First-principles data

1. IrPt3Sn4 (P2/m, No. 10): r²SCAN ε2^inter(0.5 eV) 33, ε2^inter(0.75 eV) 14, ε2^inter(1 eV) 12, ε2^inter(1.25 eV) 18, ε2^inter(1.5 eV) 22, ε2^inter(2 eV) 10
2. PtZnSn (F-43m, No. 216): r²SCAN ε2^inter(3 eV) 6.3, ε2^inter(5 eV) 3.8
3. Sr2IrAl3 (P6_3/mmc, No. 194): r²SCAN ε2^inter(3 eV) 11, ε2^inter(5 eV) 5.7
4. HfPd6Pt (P4/mmm, No. 123): r²SCAN ε2^inter(0.5 eV) 86, ε2^inter(0.75 eV) 58, ε2^inter(1 eV) 36, ε2^inter(1.25 eV) 27, ε2^inter(1.5 eV) 23, ε2^inter(2 eV) 26
5. Nb12ZnIn3 (Pmmm, No. 47): r²SCAN ε2^inter(0.5 eV) 141, ε2^inter(0.75 eV) 59, ε2^inter(1 eV) 25, ε2^inter(1.25 eV) 30, ε2^inter(1.5 eV) 34, ε2^inter(2 eV) 26
6. ZrRh2 (P6_3/mmc, No. 194): r²SCAN ε2^inter(3 eV) 20, ε2^inter(5 eV) 13
7. Y8Ge3Se3S (R-3m, No. 166): r2SCAN+rVV10 ε2^inter(3 eV) 7.5, ε2^inter(5 eV) 7.1
8. CaRhPN (P4/nmm, No. 129): r²SCAN ε2^inter(0.5 eV) 2.4, ε2^inter(0.75 eV) 4.9, ε2^inter(1 eV) 6.0, ε2^inter(1.25 eV) 5.6, ε2^inter(1.5 eV) 5.0, ε2^inter(2 eV) 2.4
9. Mg3Ru5P4 (Pm, No. 6): r²SCAN ε2^inter(3 eV) 16, ε2^inter(5 eV) 9.0
10. Y2Rh4Zn2B (I4/mmm, No. 139): r²SCAN ε2^inter(0.5 eV) 49, ε2^inter(0.75 eV) 40, ε2^inter(1 eV) 26, ε2^inter(1.25 eV) 18, ε2^inter(1.5 eV) 20, ε2^inter(2 eV) 19
11. Ti6PdPt (Pm-3, No. 200): r²SCAN ε2^inter(3 eV) 11, ε2^inter(5 eV) 9.7
12. MgZr7 (Fm-3m, No. 225): r²SCAN ε2^inter(3 eV) 16, ε2^inter(5 eV) 6.6
13. Pd3Cu2Zn (P4/mmm, No. 123): r²SCAN ε2^inter(3 eV) 9.6, ε2^inter(5 eV) 5.3
14. CmO2 (Fm-3m, No. 225): r²SCAN ε2^inter(3 eV) 0.67, ε2^inter(5 eV) 3.1
15. LaPdCuGa (R3m): r²SCAN ε2^inter(0.5 eV) 93, ε2^inter(0.75 eV) 38, ε2^inter(1 eV) 19, ε2^inter(1.25 eV) 23, ε2^inter(1.5 eV) 21, ε2^inter(2 eV) 10
16. Y3RhPt2InSn2 (Amm2, No. 38): r²SCAN ε2^inter(3 eV) 17, ε2^inter(5 eV) 8.4